DFT results

Calculations on N(Si)–Te(Si) in diamond cubic Si (most stable geometry for each charge state) with HSE06 yield a relaxation volume at charge +1, Fermi level at the top of the valence band of -9.8 Å3, a ΔV_rel (q = +1, EF = EC) of -12.6 Å3, a rate of change of the formation energy with equibiaxial tensile strain in (001), charge +1, Fermi level at the top of the valence band of 75 meV/%, a strain derivative of the defect formation energy for uniaxial stress along [110] (tensile strain positive), charge state +1, EF at the VBM, minimum over defect orientations of -44 meV/% and a formation energy change per unit tensile strain under [110] uniaxial stress, highest value over orientations, q = +1, EF at the valence band maximum of 114 meV/%.

Calculations on an O atom (neighbours Ga at 1.81 Å (which has 4 O), In at 2.13 Å (6 O), In at 2.20 Å (5 O), In at 2.63 Å (5 O); 2.5 Å from the defect) at an O vacancy (charge 0; the missing O was bonded to 2 In and 1 Ga; nearest metals Ga at 1.5 Å, In at 1.8 Å, In at 2.4 Å, Zn at 3.2 Å and Zn at 3.2 Å) in a-InGaZnO4 (cooling rate 3 K/ps) (1 eV smearing, energy calibration from the experimental ZnO peak position) with r²SCAN with half a core hole (remark: such values missed their lab check; a learned potential made the glass) yield an O K-edge onset energy (σ = 0.25 Mb) of 531.62 eV, an intensity-weighted mean energy of the O K-edge absorption (528–548 eV) of 538.85 eV, a X-ray absorption peak energy Ep (O K edge, 1st of 4 peaks) of 533.6 eV, an absorption peak position E_peak at the O K edge (peak 2 of 4) of 535.3 eV, an O K-edge absorption peak energy (3rd of 4 peaks) of 538.5 eV and an O K-edge XANES peak energy (peak 4 of 4) of 540.7 eV.

Calculations on one tin atom incorporated on the titanium sublattice of Ti5Si3 at 3.8 Å below the Si/Ti-terminated (0001) face with BEEF-vdW on rescaled rev-vdW-DF2 geometries (remark: the same calculation in rev-vdW-DF2 missed its lab check on pure metals) yield a substitution energy referenced to solid α-Sn and solid Ti of 2.86 eV.

Calculations on antipolar orthorhombic (Pbca) Hf0.5Zr0.5O2 with Sn on 6.25% of the cation sites (clamped to the polar phase's (001) plane at +2% biaxial strain, in its own lowest orientation, one quasi-random Hf15Zr15Sn2O64 cell) with r²SCAN+rVV10 (remark: not checked against measurements) yield a total energy difference with respect to the Pca2_1 ferroelectric film of -16.4 meV per formula unit.

Calculations on BCl3(ads) on clean Nb(110) (undissociated, 0.81 molecules/nm²) with vdW-DF2 (remark: the same calculation in r2SCAN+rVV10 missed its lab check; at best metastable, as a reacted form is lower in r2SCAN+rVV10) yield an adsorption energy, defined as E(adsorbate/surface) − E(surface) − E(free adsorbate) of -1.48 eV.

With harmonic transition-state theory on r²SCAN+rVV10//rev-vdW-DF2, we obtain for the reaction Ru(C2H5)Cp(CO)2* → Ru(C2H5)Cp(CO)* + CO* on Ru(10-11) (remark: the same calculation in rev-vdW-DF2 missed its lab check on barriers; the saddle is mainly another motion than the bond's breaking) a log10 kf(200 °C) in s⁻¹ of 7.9, a log10 kf(300 °C) in s⁻¹ of 8.8 and a log10 kf(400 °C) in s⁻¹ of 9.5.

With ωB97M-V/SMD//B3LYP-D4 with no outer waters, we obtain for [Bi(C10H12N2O8)(H2O)2]⁻ in aqueous solution (dodecahedral, singlet, ligand bound by 2 amine N and 4 carboxyl O; ligand, in any protonation state: ethylenediaminetetraacetate) a HOMO energy level (E_HOMO) of -9.117 eV, an E_LUMO (possibly a diffuse state) of 0.744 eV, a ΔG_solv (implicit solvent) of -359.1 kJ mol⁻¹ and a molecular dipole moment referenced to the center of mass of 4.61 D.

Calculations on Ge on La's site next to Si on La's site in hexagonal La2O3 (space group P-3m1) (charge -1, spin 1/2, about C1 symmetry, nucleus: La with 7 O at 2.39 to 2.88 Å, 3.48 Å from the atom with the most spin) with HSE06 (remark: this charge is never the stable one; the isotropic part lacks core polarization) yield a ¹³⁹La isotropic hyperfine coupling constant of 63.5 MHz and a lanthanum-139 axial hyperfine parameter b (with A∥ = a + 2b) of 12.6 MHz.

With HSE06-D3(BJ)//r²SCAN+rVV10, we obtain for the ligand transfer F* + Hhfac → hfac* + HF, which hands hfac to a top Hf atom (originally bonded to 5 F and 1 O) on non-crystalline HfO2 with 6.7 F atoms per square nanometre (1.19 nm² surface cell) (remark: not checked against measurements; one patch of a glass that a learned potential made; the surface is metastable, as it has a lower form) an energy of the most stable bound state found, relative to the separated reactants of -1.56 eV and an energy of the separated products relative to the most strongly bound state found of 1.10 eV.

With LDA, we obtain for orthorhombic antipolar ZrO2 (space group No. 61, Pbca) containing thulium on 6.25% of its cation sites and charge-balancing oxygen vacancies on 1.56% of its O sites (stress-free, Zr30Tm2O63 SQS supercell, one configuration) (remark: not checked against measurements) a smallest pseudocubic lattice constant of 5.000 Å, an intermediate-length cell edge in the pseudocubic setting of 5.056 Å and a maximum pseudocubic lattice parameter of 5.218 Å.

Calculations on the gas-phase dissociative electron attachment e⁻ + Mg(EtCp)(NH2) → Mg(EtCp) + NH2⁻ with PBE0-D3(BJ)//ωB97X-D3(BJ) (remark: not checked against measurements) yield a thermochemical threshold at 0 K of 2.85 eV.

Calculations on a shorted capacitor of polar (Pca21) Hf0.5Zr0.5O2 (001) between N-ended TiN(111) electrodes (8 cation planes thick, ordered alloy, rock-salt TiN strained to fit the film, abrupt single-domain model, polarization counted from cubic fluorite, with 1/2 O removed for each outermost cation at its top interface, polarized toward the top interface) with RPBE on r²SCAN+rVV10 geometries (remark: not checked against measurements; an electrode reconstructed) yield an Ez in the film (+z along the out-of-plane polarization) of 1.2 MV/cm.

With PBEsol on rescaled r²SCAN geometries, we obtain for one S atom captured by the Au monovacancy in Al2Au (space group #225) (remark: not checked against measurements; the lowest interstitial has a host atom off its site, which may take a high barrier to reach; in the undisturbed crystal it would dissolve less, bind to vacancies more strongly and perhaps move faster) a log10 of the vacancy-to-host-atom ratio at which half of the sulfur is trapped at 100 °C of -42.4, a log10 of the vacancy-to-host-atom ratio at which half of the sulfur is trapped at 400 °C of -23.8 and a log10 of the vacancy-to-host-atom ratio at which half of the sulfur is trapped at 800 °C of -15.2.

With LAK on r²SCAN geometries, we obtain for an In atom (neighbours O at 2.18, 2.19, 2.19, 2.21 and 2.23 Å; H at 1.96 Å; nearest metal In at 3.05 Å; 1.96 Å from the defect) at interstitial H (charge -1; as H on metal; nearest metals In at 2.0 Å, In at 2.0 Å, Zn at 2.6 Å, Zn at 3.0 Å and Ga at 3.2 Å) in amorphous In-Ga-Zn oxide (In:Ga:Zn = 5:1:3) (remark: such values missed their lab check, which had only other elements; a learned potential made the glass; usually not the lowest form at this charge) a ¹¹⁵In quadrupole coupling C_Q (eQV_zz/h) of 112 MHz and an EFG asymmetry parameter η of 0.77.

With ωB97M-V//ωB97X-D3(BJ), we obtain for the gas-phase reaction between Ti(N(CH3)2)4 and SiH(CH3)3 that forms TiH(N(CH3)2)3 and Si(CH3)3(N(CH3)2) (remark: not checked against measurements; a lower saddle may exist) a Δ‡H at 298 K (singlet PES, referenced to separated reactants) of 65.5 kJ mol⁻¹.

With r²SCAN with semicore states, we obtain for an O atom (bonded to 1 Ga and 3 Zn at 1.87 to 2.15 Å) in amorphous Ga-Zn-O with Ga:Zn = 1:5 (pristine structure from quench run 6) (remark: such values missed their lab check; a learned potential made the glass) an electric quadrupole coupling constant C_Q of the O-17 nucleus of 1.92 MHz.

Calculations on 3C-SiC (F-43m) with O on 1.56% of the Si sites (7.6×10²⁰ cm⁻³) (periodic array of neutral dopants, at the undoped r2SCAN lattice, site symmetry mm2, no spin-orbit coupling) with TASK on r²SCAN geometries (remark: not checked against measurements) yield a total magnetization per dopant atom of 2 μ_B, a local magnetic moment of O of 0.14 μ_B and a magnetization on the sites adjacent to O of 0.85 μ_B.

Calculations on NH3* + I* -> NH2* + HI* on W (110) with harmonic transition-state theory on RPBE//rev-vdW-DF2 (remark: a lower path, on which other bonds change too, may exist) yield a log10 of the site-normalized forward rate constant in s⁻¹ at unit coverages, 200 °C of -8.6, a log10 of the site-normalized forward rate constant in s⁻¹ at unit coverages, 300 °C of -4.9, a log10 of the site-normalized forward rate constant in s⁻¹ at unit coverages, 400 °C of -2.3 and a log10 of the site-normalized backward rate constant in s⁻¹ at unit coverages, 300 °C of 8.6.

With r²SCAN+rVV10, we obtain for the band of the symmetric C-H stretch of CH3 bonded to Si (3 modes per cell) at the reacting site after the step O-H* + SiMe3(NMe2) → O-SiMe3* + HNMe2 on α-quartz SiO2(10-10) surface with 7.6 vicinal silanols/nm² (cell area 1.3 nm²) (remark: not checked against measurements; the product may have lower forms) an IR band intensity per simulation cell (electric field along the surface normal) of 8.7 km/mol.

With PBEsol ΔSCF on r²SCAN+rVV10 geometries, we obtain for a C atom (bonded to 3 H and C) of intact adsorbed MeCHO on hydroxylated anatase TiO2(001) slab with 4.7 terminally bound OH per nm² of surface (θ = 0.78 nm⁻²) (remark: the real surface's full reconstruction is left out; at best metastable, as a reacted form is lower) a C 1s binding energy (referenced to the vacuum level of the adsorbate-free surface, calibrated to one measured line) of 291.16 eV.

With r²SCAN, we obtain for interfacial Co at coincident Mo(110)/TiN(001) (0.84 nm² of interface per solute atom, surface cell ratio 12:10, relative rotation 26.2°, residual TiN strain -1.9% / -4.1%) (remark: this method missed its lab check; an idealized interface, with no sites tried inside the TiN; the fracture surfaces are metastable) a solute-induced change in the work of separation per solute atom in the Rice-Wang model, solute on the Mo side after fracture (negative = embrittling) of -0.49 eV and a ΔW_sep (solute on the Mo fracture surface) of -0.09 J/m2.

Calculations on the ligand transfer F* + SiCl3(CH3) → Cl* + SiFCl2(CH3), which hands Cl to a top Zr atom (originally bonded to 5 F and 3 O) on fluorine-terminated m-ZrO2(-111) with a F surface density of 18.0 nm⁻² (1.33 nm² surface cell) with rev-vdW-DF2//r²SCAN+rVV10 (remark: not checked against measurements; the starting site has a lower form; the surface is metastable, as it has a lower form) yield an initial-state adsorption energy E_ads (negative values indicate binding) of -0.41 eV, a net reaction energy including product desorption, relative to the separated reactants of -0.07 eV, a final-state energy before desorption, relative to the separated reactants of 0.00 eV and a desorption energy (E_des) of the gas-phase product of -0.07 eV.

Calculations on the open ledge with line direction [11-2] on the (111)-oriented surface of NiSi2 (fluorite structure, unreconstructed, terraces terminated by a complete Si-Ni-Si trilayer, single-layer step, from vicinal (375) with terrace width 9.5 Å, third most stable edge termination in PBEsol at mid-range chemical potentials, lowest-coordinated atom 4-fold Ni, Si deficit of 1 per period relative to bulk plus terraces) with PBEsol yield a relaxation-induced lowering of the step energy E_step per repeat unit along the edge of 365 meV, a number of missing neighbors within 2.80 Å per step period, in excess of those of the terraces of 4, a step-edge repeat length of 6.60 Å and a h_step of 3.11 Å.

Calculations on an O atom (of a hydroxyl; neighbours In at 2.19 Å (which has 5 O), In at 2.22 Å (6 O), In at 2.44 Å (6 O); H at 0.984 Å; 0.98 Å from the defect) at interstitial H (charge -1; as a hydroxyl; nearest metals In at 2.5 Å, In at 2.6 Å, In at 2.6 Å, In at 2.8 Å and In at 2.9 Å) in amorphous In-Zn-O with In:Zn = 5:1 with r²SCAN (remark: such values missed their lab check; a learned potential made the glass; it may ionize in a larger cell; metals trap two of the electrons, and in HSE06 such forms are almost never as stable as charge +1) yield an electric quadrupole coupling constant C_Q of the O-17 nucleus of -4.32 MHz and an EFG asymmetry parameter η of 0.43.

With r²SCAN+rVV10, we obtain for the IrO2/o-Hf0.5Zr0.5O2/IrO2 stack in short circuit ((001)-oriented Pca2_1 film, O-terminated (100) electrodes) (8 cation planes thick, ordered alloy, rutile IrO2 strained to fit the film, abrupt single-domain model, polarization counted from cubic fluorite, with 1/2 N added for each outermost cation at its top interface, polarized toward the top interface, at the interface that the polarization points toward) (remark: not checked against measurements; the film reconstructed here) an areal density of Hf(film)–O(electrode) contacts of 5.0 per nm², a shortest distance from a film hafnium atom to an electrode oxygen atom of 2.18 Å, a mean contact distance between the film's hafnium and the electrode's oxygen atoms of 2.34 Å, an areal density of Hf(film)–Ir(electrode) contacts of 6.3 per nm², a shortest distance from a film hafnium atom to an electrode iridium atom of 2.78 Å and a mean contact distance between the film's hafnium and the electrode's iridium atoms of 3.28 Å.

Calculations on S on C's site next to a vacancy of Si in 4H-SiC (space group P63mc) (4H polytype, charge +1, spin 3/2, on the hexagonal site of Si and the quasi-cubic site of C, about Cs symmetry, nucleus: Si with 4 C at 1.84 to 1.89 Å, 1.84 Å from the atom with the most spin, mean of 4 alike) with PBEsol on HSE06 geometries (remark: a state with opposed spins is lower; the ground state is unsure; the isotropic part lacks core polarization) yield an isotropic HFCC of ²⁹Si of 8.18 MHz and a silicon-29 dipolar hyperfine coupling constant (A∥ − A_iso)/2 of 0.12 MHz.

With r²SCAN+rVV10, we obtain for a neutral Al atom on Ge's site in (2×1) phase of Cl-covered Ge(001) (1.28 nm² surface cell) an average bond length between an Al atom in the sixth atomic layer and its host neighbors of 2.45 Å, an average length of the Al–host bonds in the ninth atomic layer of 2.45 Å and a d̄(Al–host), top layer, without the site's Cl of 2.45 Å.

Calculations on an O atom (bonded to 3 Ga; 3.66 Å from the defect) at an O vacancy holding one H (charge +1; as H on metal; the missing O was bonded to 3 Ga; nearest metals Ga at 1.9 Å, Ga at 2.2 Å, Ga at 2.2 Å, Ga at 3.2 Å and Ga at 3.4 Å) in a-Ga2O3 with HSE06 on r²SCAN geometries (remark: such values missed their lab check; a learned potential made the glass) yield an electric quadrupole coupling constant C_Q of the O-17 nucleus of 6.13 MHz.

With transition-state theory on r²SCAN+rVV10, we obtain for one HF molecule in a-SiOₓ (x = 1.5, Si44O66 model) (at one cell's bottleneck, in a ring of 7 Si and 5 O atoms, centred 2.16 Å from the nearest atom of the undisturbed glass, closest contact H to O 1.61 Å) (remark: not checked against measurements; the glass is a bond-switching model; may hold only below about 10^2 Pa; uncertain by an order of magnitude or more; a real film may be far more permeable) a common logarithm of that cell's permeation coefficient in mol/(m s Pa) for a dilute gas at 25 °C of -16.0.

Calculations on the gas-phase dissociation W(CO)5(NMe3)⁺ → W(CO)5⁺ + NMe3 with ωB97M-V//ωB97X-D3(BJ) (remark: not checked against measurements; far from the other functionals) yield a dissociation energy D_0 of 2.41 eV.

Calculations on a Si atom (in C3H9Si; bonded to 3 C, and to O of the surface) of reacted SiMe3Cl (split into C3H9Si (on O) and Cl (on Al)) on bare amorphous Al2O3 (coverage 0.90 per nm²) with r²SCAN+rVV10 (remark: one small patch, and a learned potential made the glass; other products may be lower) yield a d(Si–C) of 1.86 Å, a Si–O bond length to the surface of 1.72 Å and a height above the topmost non-hydrogen atom of the adsorbate-free surface of 1.6 Å.

With HSEsol, we obtain for Li on Ga's site next to S on N's site in wurtzite GaN (space group P63mc) (in its lowest form at each charge) (remark: its two charges lie on unlike sites or axes; not checked against measurements) an E(0/-) - E_VBM of 0.76 eV, a pressure derivative of the (0/-1) level position above the valence-band maximum of -5 meV/GPa and a pressure derivative of the (0/-1) level depth below the conduction-band minimum of 42 meV/GPa.